Simulation summary

* amorphous InGaZnO4, Zn atom (neighbours O at 1.95, 2.02, 2.04 and 2.24 Å; H at 1.82 Å; nearest metal In at 2.93 Å; 1.82 Å from the defect) at an O vacancy holding two H (charge 0; as two H on metals; the missing O was bonded to 2 In, 1 Ga and 1 Zn; nearest metals In at 2.1 Å, Zn at 2.2 Å, Ga at 2.3 Å, In at 2.6 Å and Zn at 3.0 Å): LAK ΔSCF on r2SCAN geometries (remark: not checked against measurements; a learned potential made the glass) core-level Zn 2p binding-energy shift (relative to its element's mean in the defect-free film) -0.43 eV